Computed values

## In3Al4As7 (space group Cm, #8), oxygen on the arsenic site (site 1 of 7), site fraction 1/21
r²SCAN+D4 results
remark: doubtful: the moment doesn't fit the electron count, so bands are partly filled on this k-mesh
total spin magnetic moment of the cell: 0.875 μ_B
largest local magnetic moment (spin contribution): 0.179 μ_B

## LiF2H (space group P63/mmc, #194), neutral native hydrogen interstitial, periodic cell with 32 atoms
BLYP results
total spin magnetic moment of the cell: 1 μ_B
largest local magnetic moment (spin contribution): 0.593 μ_B

## Rb2CdNiF6 (space group Fm-3m, #225), neutral fluorine monovacancy, periodic cell with 30 atoms
DFT (r2SCAN) results
remark: not the ground state
total spin magnetic moment of the cell: 5 μ_B
largest local magnetic moment (spin contribution): 1.743 μ_B

## Ca3V2O8 (space group C2/m, #12), tellurium on the calcium site (site 2 of 2), site fraction 1/12
r²SCAN+rVV10 results
total spin magnetic moment of the cell: 2 μ_B

## In2GaAl3P6 (space group P3m1, #156), lead on the indium site (site 1 of 2), site fraction 1/6
DFT (LDA) results
remark: doubtful
total spin magnetic moment of the cell: 0.019 μ_B
largest local magnetic moment (spin contribution): 0.002 μ_B

## TiPdSi (space group Pnma, #62), manganese on the titanium site, x_Mn = 12.5%
DFT (r2SCAN) results
remark: doubtful: the moment doesn't fit the electron count, so bands are partly filled on this k-mesh
total spin magnetic moment of the cell: 3.253 μ_B
largest local magnetic moment (spin contribution): 3.903 μ_B

## Sr3MnN3 (space group Cmcm, #63), zinc on the manganese site, site fraction 1/4
AM05 results
remark: doubtful: the moment doesn't fit the electron count, so bands are partly filled on this k-mesh
total spin magnetic moment of the cell: 2.744 μ_B
largest local magnetic moment (spin contribution): 1.484 μ_B

## 2H-SnS2, rhenium on the tin site, site fraction 1/9
TASK results
total spin magnetic moment of the cell: 3 μ_B
largest local magnetic moment (spin contribution): 2.264 μ_B